When a two-dimensional crystal of FeMnSSe (-2.4% uniaxial strain in its plane, at right angles to a shortest lattice vector) is calculated with SevenNet-0 (machine-learned potential), the E(ε) − E(0) is 1.805 meV per atom and the uniaxial stress (tension positive) is -0.821 N/m. We ran optB88-vdW on Al2N4ScY (space group #10) (-1.5% biaxial strain in the (001) plane) and found that its E(ε) − E(0) is 7.781 meV per atom and its average in-plane stress (tensile positive) is -7.919 GPa. When Ag3Cu3Sn2 (space group #38) (+2% biaxial strain in the (010) plane, other dimensions held) is calculated with DFT-PBE (remark: doubtful), the E(ε) − E(0) is 7.065 meV per atom. When CuFeLa4O8 (space group #65) (+1.6% biaxial strain in the (010) plane) is calculated with PET-OMat-S (machine-learned potential), the E(ε) − E(0) is 6.578 meV per atom and the average in-plane stress (tensile positive) is 4.402 GPa. When BaPbHf2O6 (space group P4/mmm) (+5.4% shear strain between [100] and [001]) is calculated with DFT-r2SCAN, the E(ε) − E(0) is 11.34 meV per atom and the shear stress is 4.758 GPa. We ran r²SCAN+rVV10 on ordered Sn0.25Ge0.375Si0.375 (space group #8) (+1.6% uniaxial strain along [001]) and found that its E(ε) − E(0) is 1.909 meV per atom and its uniaxial stress (tension positive) is 1.661 GPa. We ran DFT (LDA) on Ga3AlO6 (space group Cm) (-1% uniaxial strain along [001]) and found that its E(ε) − E(0) is 0.750 meV per atom and its uniaxial stress (tension positive) is -2.379 GPa. We ran PET-OMat-S (machine-learned potential) on BiSbTe4Tl2 (space group #12) (+1.5% uniaxial strain along [100], other dimensions held) and found that its E(ε) − E(0) is 0.903 meV per atom and its uniaxial stress (tension positive) is 0.539 GPa. We ran PET-OMat-S (machine-learned potential) on ordered Ga1.5Al0.5NP (space group #8) (-2.4% uniaxial strain along [010], other dimensions held) and found that its E(ε) − E(0) is 6.042 meV per atom and its uniaxial stress (tension positive) is -5.135 GPa. We ran PET-OMat-S (machine-learned potential) on CuMgO2 (space group #187) (+2% biaxial strain in the (0001) plane) and found that its E(ε) − E(0) is 5.392 meV per atom and its average in-plane stress (tensile positive) is 3.667 GPa. We ran MACE-MPA-0+D3(BJ) (machine-learned potential) on CdHg2ZnTe4 (space group Pmm2) (+1.2% uniaxial strain along [001]) and found that its E(ε) − E(0) is 0.311 meV per atom and its uniaxial stress (tension positive) is 0.257 GPa. When LaScBr4Cl2 (space group Pm) (-0.75% uniaxial strain along [001]) is calculated with DFT-PBEsol, the E(ε) − E(0) is 0.046 meV per atom and the uniaxial stress (tension positive) is -0.071 GPa. We ran MACE-MPA-0+D3(BJ) (machine-learned potential) on CdSSe4 (space group #31) (+1.6% uniaxial strain along [100], other dimensions held) and found that its E(ε) − E(0) is 1.242 meV per atom and its uniaxial stress (tension positive) is 0.784 GPa. When HfO5W (space group #6) (+0.75% biaxial strain in the (100) plane) is calculated with DFT-PBE, the E(ε) − E(0) is 0.864 meV per atom and the average in-plane stress (tensile positive) is 1.573 GPa. When ordered W0.5Mo0.5Se1.5Te0.5 (space group #156) (-2.25% uniaxial strain along [1-100]) is calculated with PET-OMat-S+D3(BJ) (machine-learned potential), the E(ε) − E(0) is 5.308 meV per atom and the uniaxial stress (tension positive) is -3.643 GPa. When ordered HgS0.5Se0.5 (space group #156) (+0.5% uniaxial strain along [0001]) is calculated with DFT (LDA), the E(ε) − E(0) is 0.130 meV per atom and the uniaxial stress (tension positive) is 0.341 GPa. When alpha-quartz SiO2 (space group P3221) (+2% biaxial strain in the (0001) plane) is calculated with DFT-PBEsol, the E(ε) − E(0) is 1.618 meV per atom and the average in-plane stress (tensile positive) is 1.380 GPa. We ran MACE-MPA-0 (machine-learned potential) on LuO3Y (space group #156) (+1.6% uniaxial strain along [0001]) and found that its E(ε) − E(0) is 1.469 meV per atom and its uniaxial stress (tension positive) is 2.229 GPa. We ran DFT-PBEsol on kesterite-type Cu2GeTe4Zn (+1.6% biaxial strain in the (001) plane) and found that its E(ε) − E(0) is 2.969 meV per atom and its average in-plane stress (tensile positive) is 1.090 GPa. When Ga2InN3 (space group #164) (+1% uniaxial strain along [11-20]) is calculated with DFT-PBE, the E(ε) − E(0) is 0.800 meV per atom and the uniaxial stress (tension positive) is 2.456 GPa. When ordered GaP0.6As0.4 (space group #160) (+2.4% biaxial strain in the (0001) plane) is calculated with DFT-PBE, the E(ε) − E(0) is 12.34 meV per atom and the average in-plane stress (tensile positive) is 3.583 GPa. We ran DFT-PBE on GeHf2O6 (space group #21) (+1% biaxial strain in the (100) plane) and found that its E(ε) − E(0) is 1.052 meV per atom and its average in-plane stress (tensile positive) is 0.803 GPa. We ran DFT-PBE on ordered Ga0.875Al0.125As (space group #8) (+1% biaxial strain in the (100) plane) and found that its E(ε) − E(0) is 2.080 meV per atom and its average in-plane stress (tensile positive) is 1.392 GPa. When cubic BaO3Ti (space group #221) (-2% uniaxial strain along [001]) is calculated with DFT (LDA), the E(ε) − E(0) is 4.811 meV per atom and the uniaxial stress (tension positive) is -6.206 GPa. When 3R-WS2 (space group R3m) (-3.6% biaxial strain in the (0001) plane) is calculated with GFN1-xTB (tight binding), the E(ε) − E(0) is 35.73 meV per atom and the average in-plane stress (tensile positive) is -10.01 GPa. When Nb3Sb (space group Pm-3n) (+1.6% biaxial strain in the (001) plane, other dimensions held) is calculated with SevenNet-l3i5 (machine-learned potential), the E(ε) − E(0) is 11.43 meV per atom and the average in-plane stress (tensile positive) is 5.851 GPa. We ran EAM (force field) on ordered W0.125Mo0.875 (space group #10) (+0.8% biaxial strain in the (100) plane) and found that its E(ε) − E(0) is 2.818 meV per atom and its average in-plane stress (tensile positive) is 3.583 GPa. We ran CHGNet 0.3.0 (machine-learned potential) on a two-dimensional crystal of ordered W0.5Mo0.5Te2 (-1.2% biaxial strain in its plane) and found that its E(ε) − E(0) is 2.937 meV per atom and its mean normal membrane stress (tension positive) is -0.999 N/m. We ran DFT-PBEsol on Al2As5B2In4Sb3 (space group #38) (+3.38% shear strain between [100] and [010]) and found that its E(ε) − E(0) is 1.787 meV per atom and its shear stress is 0.665 GPa. We ran DFT-PBEsol on As2CuIn3Se2 (space group #115) (+3% uniaxial strain along [110], other dimensions held) and found that its E(ε) − E(0) is 5.055 meV per atom. We ran PET-MAD-S 1.6 (machine-learned potential) on Ge5Si3 (space group P3m1) (+1.2% uniaxial strain along [1-100]) and found that its E(ε) − E(0) is 1.115 meV per atom and its uniaxial stress (tension positive) is 1.393 GPa. We ran EAM (force field) on Co2Fe2NiPt (space group #99) (+2.4% biaxial strain in the (001) plane) and found that its E(ε) − E(0) is 6.676 meV per atom and its average in-plane stress (tensile positive) is 3.883 GPa.